Computed values

r²SCAN run on Al1 Mg2 Nb1 O6 [R32] finished: magnetization M = 0.00 μB/atom
r²SCAN run on Be2 N2 O1 Si1 [Cmc21] finished: magnetization M = 0.00 μB/atom
HSE run on Li1 Mo1 O2 [P-1] finished: magnetization M = 0.00 μB/atom
r²SCAN run on B1 Be1 Ga1 S4 [I-4] finished: magnetization M = 0.00 μB/atom
r²SCAN run on Ir2O3 [Pbcn] finished: magnetization M = 0.00 μB/atom
r²SCAN run on B19 TiPd [Pmma] (remark: the magnetic order is undecided) finished: magnetization M = 0.00 μB/atom
r²SCAN run on Al1 Co3 Ti2 [P63/mmc] finished: magnetization M = 0.27 μB/atom
r²SCAN run on CsKMn2P2 [P4/nmm] finished: magnetization M = 0.00 μB/atom
r²SCAN run on Cs1 O12 Se2 Ta3 [P-3m1] finished: magnetization M = 0.00 μB/atom
r²SCAN run on Al1 Fe8 Rh3 [Imm2] finished: magnetization M = 2.07 μB/atom
HSE run on CsZnGaF6 [Imma] finished: magnetization M = 0.00 μB/atom
r2SCAN+U run on As1 Fe3 O6 [P1] finished: magnetization M = 0.30 μB/atom
r2SCAN+U run on CrRuF7 [P21] finished: magnetization M = 0.00 μB/atom
r2SCAN+rVV10 run on Ta1 Te4 Ti1 [P-3m1] finished: magnetization M = 0.00 μB/atom
r2SCAN+U run on Br1 Cl2 V1 [P-1] finished: magnetization M = 0.00 μB/atom
r2SCAN+U+rVV10 run on CsCrCl2F [Cc] finished: magnetization M = 0.00 μB/atom
r²SCAN run on Co3 In1 Rh4 [Im-3m] finished: magnetization M = 1.22 μB/atom
HSE06+D3 run on ZrTiS4 [P2/m] finished: magnetization M = 0.00 μB/atom
r²SCAN run on Ba2CaTeO6 [Fm-3m] finished: magnetization M = 0.00 μB/atom
GGA-PBE run on As1 B1 O3 [P21/c] finished: magnetization M = 0.00 μB/atom
GGA-PBE run on Fe1 Mn1 Si1 V1 [P4/nmm] finished: magnetization M = 0.00 μB/atom
r2SCAN+rVV10 run on BeAl2Se4 [I-4] finished: magnetization M = 0.00 μB/atom
r²SCAN run on Al1 Co3 Lu2 [R-3m] (remark: the magnetic order is undecided) finished: magnetization M = 0.64 μB/atom
r²SCAN run on O6 Pb2 Tc1 Ti1 [Pm] finished: magnetization M = 0.00 μB/atom